Calculated properties

According to HSE12s, a (0 0 1)-oriented surface of monoclinic Fe₃Ni₈ in C2/m (film thickness 8.6 Å) has a calculated energy band gap of 0.00 eV.

At the HSEsol level, orthorhombic Fe₄CoIr₇ in Cmmm (remark: not the ground state) shows a D(E) averaged from about 0.4 eV below to about 0.4 eV above E_F of 0.564 states/eV per atom, a spin polarisation near the Fermi level of -6.20 %, a largest atomic spin magnetic moment of 3.493 μB and an E_mix (ref. Fe₅Ir₇ and Co₅Ir₇, both Cmmm) of -1.168 meV per atom.

At the DFT-PBEsol level, a neutral vacant strontium site in tetragonal Sr₄Au₃Bi in I4/mmm (supercell size: 32 atoms) shows a D(E) averaged from about 0.4 eV below to about 0.4 eV above E_F of 0.451 states/eV per atom.

At the DFT (r2SCAN) level, a neutral H interstitial in NiAuTe4 in P2/m (24-atom cell, from the pure elements) shows a ΔE_f of 0.58 eV.

According to MACE-MPA-0 (machine-learned potential), orthorhombic Cs₄K₃RbHg₄Te₄ in P222 has a highest Γ-point phonon frequency of the simulation cell of 120.0 cm⁻¹ and an E_mix (ref. CsRbHgTe and CsKHgTe, both P4222) of 2.224 meV per atom.

According to DFT (r2SCAN), Mg substituting for Ni in CaNiN in P42/mmc (1 in 8) has a D(E) averaged from about 0.4 eV below to about 0.4 eV above E_F of 0.372 states/eV per atom, a spin polarisation near the Fermi level of -21.16 % and a largest atomic spin magnetic moment of 0.675 μB.

According to DFT-PBEsol, a neutral W vacancy (next to 4 Ge and 6 Si) in W2Mo2GeSi7 in P4mm (48-atom cell, from the pure elements) has a ΔE_f of 3.05 eV.

According to hybrid DFT (HSE06), Hf8NbC6 in C2/m (remark: doubtful: it includes the strain energy of another functional's geometry) has a ΔE_f of -0.85 eV per atom.

At the r2SCAN+rVV10 level, boron replacing gallium in monoclinic Sc₂GaAlN₄ in Pm (on 1 of 4 sublattice sites) (remark: doubtful: it includes the strain energy of another functional's geometry) shows a substitution energy of 0.98 eV.

According to DFT (LDA), a (112̄0)-oriented surface of trigonal CdZn₃S₂Te₂ in P3m1 (film thickness 10.3 Å) has a VBM depth below vacuum of 5.56 eV.

According to DFT-PBEsol, platinum replacing nickel (site 3 of 3) in trigonal PdNi₅ in P3̄m1 (5% Pt-doped) has a length of lattice vector a of 2.545 Å, a unit-cell edge length c of 12.26 Å, an average distance from the impurity site to the 12 nearest atoms of 2.575 Å and a relative change in volume per atom of 1.913 %.

At the SevenNet-l3i5 (machine-learned potential) level, a (1 1 0)-oriented surface of tetragonal Zr₄In₂N in I4₁/amd (film thickness 7.8 Å) shows a surface energy of 1.29 J/m².

At the hybrid DFT (HSE06) level, a (0 0 1)-oriented surface of cubic MgRh₄Se₈ in F4̄3m (film thickness 5.2 Å) shows a D(E) averaged from about 0.2 eV below to about 0.2 eV above E_F of 0.600 states/eV per atom.

According to BEEF-vdW, tetragonal Hf₃Ru₂Pd in P4/mmm (remark: doubtful: it includes the strain energy of another functional's geometry) has a ΔE_f of -0.72 eV per atom.

According to DFT (LDA), rhombohedral Ti₂Mo₃ in R3̄m (remark: doubtful: it includes the strain energy of another functional's geometry) has a ΔE_f of -0.17 eV per atom.

According to DFT-PBEsol, zinc replacing aluminum (5-fold site) in tetragonal LaCoAl₆ in P4/mmm (on 1 of 24 sublattice sites) has a D(E) averaged from about 0.4 eV below to about 0.4 eV above E_F of 0.408 states/eV per atom.

According to DFT-PBEsol, silver replacing platinum in filled skutterudite ThPt₄Ge₁₂ (on 1 of 8 sublattice sites) has a substitution energy of 1.86 eV.

At the DFT-PBEsol level, a neutral vacant boron site in cubic Ti₂Ir₆B in Fm3̄m (supercell size: 36 atoms) shows a D(E) averaged from about 0.4 eV below to about 0.4 eV above E_F of 0.353 states/eV per atom.

According to r2SCAN+rVV10, a neutral vacant zirconium site in cubic FeZrF₆ in Fm3̄m (32-atom supercell, referenced to the pure elements) (remark: doubtful: the run may have ended in a false, metastable or unconverged electronic or spin state) has a ΔE_f of 10.41 eV.

According to BEEF-vdW, zirconium replacing titanium (site 1 of 2) in orthorhombic Ti₃Rh in Cmcm (on 1 of 24 sublattice sites) (remark: doubtful: it includes the strain energy of another functional's geometry) has a substitution energy of 0.53 eV.

At the DFT (r2SCAN) level, Zn substituting for Ga (site 2 of 3) in Ga6AlSb7 in Imm2 (1 in 12) shows a calculated maximum gap around the Fermi energy of 0.485 eV and a calculated HOMO-LUMO energy gap ΔE_HL of 0.000 eV.

At the DFT (LDA) level, silicon replacing antimony in rhombohedral lithium thioantimonite in R3̄ (on 1 of 4 sublattice sites) shows a total spin magnetic moment of the cell of 1 μB and a largest atomic spin magnetic moment of 0.232 μB.

According to DFT (r2SCAN), tetragonal MgLa₃In₁₂ in P4/mmm has a length of lattice vector a of 4.743 Å and a unit-cell edge length c of 18.76 Å.

According to MACE-MPA-0 (machine-learned potential), a neutral vacant carbon site in hexagonal Zr₄GaGeC₂ in P6̄m2 (32-atom supercell, referenced to the pure elements) has a ΔE_f of 2.76 eV.

At the DFT (r2SCAN) level, a neutral gold interstitial in hexagonal Ba₂NiAuAs₂ in P6̄m2 (24-atom supercell, referenced to the pure elements) (remark: doubtful: two programs disagree under PBEsol) shows a ΔE_f of 0.01 eV.

At the hybrid DFT (HSE06) level, a (100) surface slab of BaCoSi₂ (thickness: approx. 10 Å, indexing: ordered cell) shows a work function Φ of 3.07 eV.

According to DFT-PBEsol, a (0 0 1)-oriented surface of monoclinic AgInSn₃ in C2/m (film thickness 5.8 Å) has a surface energy of 0.43 J/m².

At the WC level, a (0 1 0)-oriented surface of orthorhombic Sc₃NiZn₂ in Cmmm (film thickness 20.6 Å) shows a D(E) averaged from about 0.2 eV below to about 0.2 eV above E_F of 0.830 states/eV per atom.

At the v2-sregTM level, Nb substituting for Ti in TiMo3Si2C6 in P3m1 (1 in 4) shows a D(E) averaged from about 0.4 eV below to about 0.4 eV above E_F of 0.450 states/eV per atom.

At the MACE-MPA-0+D3(BJ) (machine-learned potential) level, a neutral arsenic interstitial in orthorhombic ordered AlP₀.₈₇₅As₀.₁₂₅ in Amm2 (32-atom supercell, referenced to the pure elements) shows a ΔE_f of 3.41 eV.

At the DFT-PBEsol level, iron replacing cobalt in tetragonal NbCoAl₅ in P4/mmm (on 1 of 4 sublattice sites) shows a D(E) averaged from about 0.4 eV below to about 0.4 eV above E_F of 0.494 states/eV per atom.

At the hybrid DFT (HSE06) level, MgZn3Se2S2 in Cmm2 shows a ΔE_f of -1.03 eV per atom.